At the r2SCAN-D4//ωB97X-D3(BJ) level, gaseous SeCl(NH2) (name: amidochloroselenium) (remark: not checked against measurements) shows a first vertical ionization energy of 8.89 eV, an AIE of 8.58 eV, an adiabatic electron affinity EA_ad (anion fragments into a weakly bound complex) of 1.81 eV and an anion vertical detachment energy (anion consists of loosely bound fragments) of 3.76 eV.

According to HSE06-D3(BJ)//r2SCAN+rVV10, the reaction Ru(dmbd)(CO)3 → Ru(dmbd)(CO)2* + CO (Ru(dmbd)(CO)3 = tricarbonyl(2,3-dimethylbutadiene)ruthenium) at a full inhibitor layer of butylphosphonic acid (bound by BuPO3H2 + OH* → PC4H10O3* + H2O; 3.4 per nm²) on amorphous SiO2 with 4.1 OH per nm² (1.45 nm² cell) (remark: not checked against measurements; from a constrained structure, not a true saddle; one patch of a glass that a learned potential made; the slab has a lower form) has an apparent activation energy relative to the separated reactants of 4.98 eV and an E_a from the adsorbed state of 5.75 eV.

According to transition-state theory on r2SCAN+rVV10, the reaction Ru(tmm)(CO)3 → Ru(tmm)(CO)2* + CO* (Ru(tmm)(CO)3 = tricarbonyl(trimethylenemethane)ruthenium) at a full inhibitor layer of butanal (bound by butanal → C4H7O* + ½ H2; 5.9 per nm²), less one molecule per cell, on Mo (110), bare (cell footprint 1.54 nm², gas pressure set to 10 Pa) (remark: not checked against measurements; from a constrained structure, not a true saddle; the inhibitors move aside, over an unknown barrier; the top may be a constrained point on the way into the layer; with estimated vibrations) has an Arrhenius parameter E_a for the rate constant from the adsorbed state at 250 °C of 1.85 eV, a log10 of the pre-exponential factor for the reaction from the adsorbed state in s⁻¹ at 250 °C of 11.0, a log10(k/s⁻¹) from the adsorbed state at 250 °C of -6.8 and a log10 of the reactive sticking probability at 250 °C of -21.8.

According to r²SCAN, yttrium-doped wurtzite AlN (25% of cation sites) (zero pressure, one Al₃₆Y₁₂N₄₈ SQS, single-domain state) (remark: not checked against measurements) has an e33 of 1.86 C/m2, an e31 of -0.75 C/m2, an e15 of -0.40 C/m2 and a clamped-film piezoelectric coefficient e31,f of -1.58 C/m2.

According to r²SCAN, the B_{Si} defect in 4H-SiC (4H phase, q = -1, Si lattice site with 4 Si–C distances of 1.89–1.90 Å) has a ⟨q_Bader⟩ over 4 C atoms at 1.8 Å from the defect centre of -2.59 e and a ⟨q_Bader⟩ over 12 Si atoms at 3.0 Å from the defect centre of 2.71 e.

According to B2GP-PLYP-D3(BJ)//ωB97X-D3(BJ), gaseous CuMe2 (name: dimethylcopper) (remark: not checked against measurements) has a first vertical ionization energy of 7.89 eV and an ionization energy (adiabatic, cation rearranged) of 5.74 eV.

At the ωB97X-D3(BJ) level, the gas-phase reaction MoO2Br2 + Si(OH)(OSiH3)3 → MoO2(OSi(OSiH3)3)Br + HBr (second reactant: a molecular model of a lone silanol; surface modeled: silica) shows a Mo–Br bond distance (reacting bond, first reactant) of 2.38 Å, a Mayer bond index for the Mo-Br bond that reacts in the first reactant of 1.03, a q_Hirshfeld(Mo) in the first reactant of 0.83 e, a length of the hydrogen–oxygen bond that reacts in the second reactant of 0.96 Å and a Mayer's bond order for the reacting hydrogen-oxygen bond in the second-listed reactant of 0.93.

At the RPBE//rev-vdW-DF2 level, the reaction Zn(C2H5)(hfac)* → Zn(hfac)* + C2H5* on Cu(111) (hfac: hexafluoroacetylacetonate) (remark: the reactant is unbound in this method, so this means little; the top lies below the separated reactants or products) shows an E_TS − E_IS, with the adsorbed reactant as initial state of -0.05 eV.

At the r2SCAN molecular dynamics level, one impact of a neutral 25 eV Ar atom on monolayer MoS₂ (θ_i = 0° from the normal, aim point 0.1 Å off the center of the widest top-layer gap, impact parameter b = 1.73 Å (top S) and 1.87 Å (top S), T_slab = 0 K, depth = 0 at the topmost host atom, positive downward) (remark: one trajectory, not a mean) shows an E_k(slab) after 80.6 fs of 4.84 eV, an E_k(slab) after 164.8 fs of 4.83 eV, an E_k(slab) after 261.8 fs of 5.48 eV, an E_k(slab) after 307.9 fs of 8.88 eV, an E_k(slab) after 334.2 fs of 9.05 eV and an E_k(slab) after 374.7 fs of 9.84 eV.

At the r2SCAN ΔSCF on r2SCAN+rVV10 geometries level, a surface Ga atom (bonded to 4 O, and to Cl of the adsorbate; 1.0 Å below the adsorbate-free surface's top heavy atom) beside the adsorbed product of the step O-H* + HfCl4 → O-HfCl3* + HCl on amorphous InGaZnO4 with 6.9 OH per nm² (coverage 0.86 per nm²) (remark: its lab check passed, but had no case like this; one small patch, and a learned potential made the glass; the surface is metastable, as it has a lower form; its calibration, in a metal, may not carry over; the product may have lower forms) shows a Ga 2p3/2 core-level binding energy (CLBE, from the surface's pre-adsorption vacuum level, aligned to one measured peak) of 1122.59 eV.

According to r2SCAN ΔSCF on r2SCAN+rVV10 geometries, a C atom (bonded to 3 H and C; 2.1 Å above the adsorbate-free surface's top heavy atom) of intact adsorbed acetylacetone (enol) on Ru(0001) with a quarter monolayer of atomic oxygen adsorbed at hcp hollows in a (2×2) arrangement (0.99 nm⁻² coverage) (remark: not checked against measurements) has a core-level C 1s binding-energy shift (relative to C bonded to 3 H and C in gaseous Hacac, 1.50 Å from its heavy neighbour, after adding the adsorbate-free surface's work function) of -1.00 eV, an initial-state part of the C 1s shift (relative to C bonded to 3 H and C in gaseous Hacac, 1.50 Å from its heavy neighbour, after adding the adsorbate-free surface's work function) of 1.15 eV and a final-state (screening) part of the C 1s shift (relative to C bonded to 3 H and C in gaseous Hacac, 1.50 Å from its heavy neighbour, after adding the adsorbate-free surface's work function) of -2.15 eV.

At the r2SCAN+rVV10//rev-vdW-DF2 level, Al(CH₃)₂F adsorbed on the Al-terminated Al₃Ta(110) surface (remark: the same calculation in rev-vdW-DF2 missed its lab check) shows an adsorption energy ΔE_ads (exothermic negative) of -1.83 eV and a formation energy taking Al(s), CH₄(g), HF(g) and H₂(g) as the reference states of -1.82 eV.

At the r²SCAN level, a Zn atom (with a share of the trapped electrons; neighbours O at 1.93, 1.95 and 2.02 Å; nearest metal In at 2.64 Å; 2.88 Å from the defect) at interstitial H (charge -1; as a hydroxyl; nearest metals Zn at 2.4 Å, Zn at 2.6 Å, Zn at 2.7 Å, Zn at 2.7 Å and Zn at 2.9 Å) in amorphous oxide of In and Zn in the atomic ratio 1:1 (remark: such values missed their lab check; a learned potential made the glass; it may ionize in a larger cell; metals trap two of the electrons, and in HSE06 such forms are almost never as stable as charge +1; includes a lasting rearrangement of the glass) shows a ⁶⁷Zn NQCC (C_Q) of 10.7 MHz and an asymmetry parameter of the nuclear quadrupole interaction of 0.26.

At the LAK on r2SCAN geometries level, Si3Ge (P-4m2) with Sb on 6.25% of the Ge sites (7.5×10²⁰ cm⁻³) (ordered alloy, periodic array of neutral dopants, at the undoped r2SCAN lattice, no spin-orbit coupling) (remark: not checked against measurements; the sampled k-points may miss some valleys) shows an ε_F − ε_c for the undoped host with a jellium background at matched electron concentration of 0.359 eV.

At the optB88-vdW//rev-vdW-DF2 level, the elementary step Al(C₂H₅)₃Cl* + Ti(CH₃)Cl₂* → Al(C₂H₅)₂Cl* + Ti(C₂H₅)(CH₃)Cl₂* on the Al-terminated (110) surface of γ-TiAl (remark: the same calculation in rev-vdW-DF2 missed its lab check) shows a reaction barrier referenced to the separately adsorbed reactants of 0.34 eV.

At the PBEsol ΔSCF on HSE06 geometries level, an O atom (bonded to 2 Si at 1.61 to 1.62 Å with an angle of 157°; 4.7 Å into the amorphous SiO2 from the interface) in a stack of atomistic model 3 of SiO₂ on the (001) surface of silicon (remark: atoms' shifts narrowly missed their lab check; one small model of the interface) shows an O 1s core-level shift with respect to the mean binding energy in the a-SiO₂ interior of 0.13 eV, an initial-state O 1s CLS (vs. a-SiO₂ interior average) of 0.19 eV and a final-state part of the O 1s CLS (vs. a-SiO₂ interior mean) of -0.06 eV.

At the scalar-relativistic MP2 level, the potassium–silver neutral-atom pair in isolation (lowest state found, E(AB) − E(A) − E(B)) (remark: not checked against measurements) shows a pair interaction energy at an interatomic distance of 1.3 Å of 35.81 eV, a pair interaction energy at an interatomic distance of 1.4 Å of 23.67 eV, a pair interaction energy at an interatomic distance of 1.5 Å of 15.58 eV, a pair interaction energy at an interatomic distance of 1.6 Å of 10.19 eV, a pair interaction energy at an interatomic distance of 1.8 Å of 4.149 eV and a pair interaction energy at an interatomic distance of 2 Å of 1.277 eV.

At the r²SCAN level, the Pd_{Si} defect in TiSi₂ (space group Fddd, No. 70) shows a net Bader charge of palladium of -0.90 e, a Pd site moment, m(Pd) of 0.0 μ_B, an Ω_rel of 5.9 Å^3, a minimum Pd-Si distance of 2.53 Å and a minimum Pd-Ti distance of 2.65 Å.

According to HSE06-D3(BJ)//r2SCAN+rVV10, the reaction AsH2C(CH3)3(g) → AsHC(CH3)3* + H* (dissociative adsorption) at two neighbouring rebonded atoms at a step's foot (bare Si and bare Si) on clean stepped Si(001)-2×1 with rebonded SB steps (cell cross-section 4.73 nm² parallel to the surface) (remark: r2SCAN+rVV10 missed its lab check on barriers; other bonds change too; the steps were kept buckled, though a level form with spins is lower in some methods) has an activation barrier from the adsorbed state of 0.31 eV.

At the r2SCAN with spin–orbit coupling level, C14 Laves phase KAg₂ (r²SCAN geometry) shows a G/A (ballistic) across (0001) of 0.299 ×10¹⁵ S/m², a G/A (ballistic) across (101̄0) of 0.346 ×10¹⁵ S/m², a G/A (ballistic) across (112̄0) of 0.358 ×10¹⁵ S/m² and a G/A (ballistic) across (101̄1) of 0.383 ×10¹⁵ S/m².

At the r²SCAN level, an O atom (neighbours Ga at 1.98 Å (which has 5 O), In at 2.11 Å (5 O), In at 2.31 Å (5 O), In at 2.33 Å (4 O); 2.78 Å from the defect) at an O vacancy (charge +1; the missing O was bonded to 2 In and 1 Ga; nearest metals In at 2.0 Å, In at 3.0 Å, Ga at 3.1 Å, Ga at 3.2 Å and Ga at 3.3 Å) in amorphous oxide of In and Ga in the atomic ratio 1:1 (remark: not checked against measurements; a learned potential made the glass; this form is never the stable one in HSE06) shows a ¹⁷O isotropic hyperfine coupling constant of -73.8 MHz, an oxygen-17 principal hyperfine parameter A of smallest magnitude of -63.4 MHz, an oxygen-17 principal hyperfine parameter A of intermediate magnitude of -63.4 MHz and a largest-magnitude ¹⁷O A-tensor principal component of -94.5 MHz.

At the r2SCAN+rVV10 level, silicon-doped o-HfO₂ (Pbcn), dopant content 6.25% of cation sites (unstressed, disorder represented by a single Hf₃₀Si₂O₆₄ quasirandom cell) (remark: not checked against measurements) shows a minimum pseudocubic lattice parameter of 4.874 Å, a median of the three pseudocubic lattice parameters of 5.137 Å and a longest edge of the pseudocubic cell of 5.624 Å.

According to r²SCAN, Ti (space group P6₃/mmc, No. 194) ([0001] tensile deformation with full transverse and shear relaxation) (remark: in r2SCAN the structure is unstable, or nearly so, even before it's strained) has a lateral strain normal to both the tensile axis and [21̄1̄0] at 30% elongation of -7.1 %, a lateral strain normal to both the tensile axis and [21̄1̄0] at 32.5% elongation of -7.4 %, a lateral strain normal to both the tensile axis and [21̄1̄0] at 35% elongation of -7.5 %, a lateral strain normal to both the tensile axis and [21̄1̄0] at 37.5% elongation of -7.7 %, a lateral strain normal to both the tensile axis and [21̄1̄0] at 40% elongation of -7.8 % and a lateral strain normal to both the tensile axis and [21̄1̄0] at 42.5% elongation of -7.9 %.

According to harmonic transition-state theory on RPBE//rev-vdW-DF2, CCCC(ads) → CCC(ads) + C(ads) on Rh(211) has a 200 °C forward rate constant, log10(k/s⁻¹) of 1.5, a 300 °C forward rate constant, log10(k/s⁻¹) of 3.6, a 400 °C forward rate constant, log10(k/s⁻¹) of 5.1 and a log10 of the backward rate constant in site⁻¹ s⁻¹ at 300 °C and unit coverages of 0.4.

According to B3LYP-D4/C-PCM with no outer waters, [VO₂Cl₂(OH)]2- in aqueous media (five-coordinate TBP, S = 0) has a min. bond length (V-Cl) of 2.411 Å, a V–Cl bond length (max) of 2.521 Å, a V–oxo bond length of 1.629 Å and a length of the V–O(H) bond of 1.901 Å.

At the r²SCAN level, an In atom (bonded to 5 O; 3.45 Å from the defect) at an O vacancy holding one H (charge +1; as H on metal; the missing O was bonded to 1 In, 2 Ga and 1 Zn; nearest metals Zn at 1.9 Å, In at 2.0 Å, Ga at 2.4 Å, Ga at 2.9 Å and Ga at 3.2 Å) in amorphous In-Ga-Zn oxide (In:Ga:Zn = 1:2:1) (remark: such values missed their lab check, which had only other elements; a learned potential made the glass; includes a lasting rearrangement of the glass) shows a ¹¹⁵In C_Q of 266 MHz and an asymmetry parameter of the nuclear quadrupole interaction of 0.89.

According to RPBE on r2SCAN+rVV10 geometries, Cs single atom on pristine 1H-phase WSe₂ monolayer, free-standing (remark: the same calculation in r2SCAN+rVV10 missed its lab check) has an E_b at the lowest-energy site, relative to the free atom (positive = bound) of 0.62 eV and a relative energy of the permeation transition state (reference: isolated atom) of 11.15 eV.

According to PW6B95-D3(BJ)//ωB97X-D3(BJ), the gas-phase addition Nb((CH3)3CN)(N(CH3)2)3 + NH3 → Nb((CH3)3CNH)(N(CH3)2)3(NH2) (remark: not checked against measurements) has an enthalpy barrier at 298 K with respect to the free reactants on the singlet potential energy surface of 79.0 kJ mol⁻¹.

At the r²SCAN level, Ga on Si's site in NiSi (space group Pnma) (rich limits set by the pure elements or spontaneous vacancies, ignoring other compounds) (remark: not checked against measurements) shows a dissolution energy of Ga from bulk Ga (Ni-rich) of -0.80 eV and a dissolution energy of Ga from bulk Ga (Si-rich) of 0.15 eV.

According to harmonic transition-state theory on rev-vdW-DF2, the bond scission of adsorbed (CH₃)₂NNH₂ that gives CH₃N(CH₂)NH₂* and H* on tungsten (110) (remark: this method missed its lab check on barriers) has a 200 °C forward rate constant, log10(k/s⁻¹) of 8.9, a 300 °C forward rate constant, log10(k/s⁻¹) of 9.5, a 400 °C forward rate constant, log10(k/s⁻¹) of 9.9, a log10 of the backward rate constant in site⁻¹ s⁻¹ at 300 °C and unit coverages of 1.1 and a log10 of the reaction probability per gas-surface collision at 300 °C of 0.0.

At the HSE06 level, the Va_{Hf} defect in m-HfO₂ (charge -3, spin 1/2, about C1 symmetry, nucleus: Hf with 7 O at 2.05 to 2.25 Å, 4.05 Å from the atom with the most spin) (remark: this charge is never the stable one; the isotropic part lacks core polarization) shows a smallest-magnitude principal value of the ¹⁷⁷Hf hyperfine tensor of 9.03 MHz, a principal component of A(¹⁷⁷Hf) with the second-largest magnitude of 9.16 MHz and a ¹⁷⁷Hf A-tensor eigenvalue of largest magnitude of 16.5 MHz.

At the B2GP-PLYP-D3(BJ)//ωB97X-D3(BJ) level, the gas-phase dissociative electron attachment e⁻ + NiFCl → NiCl + F⁻ (remark: not checked against measurements; spin-contaminated; an electronic state is unsure) shows a thermodynamic threshold (T = 0 K) of 1.87 eV.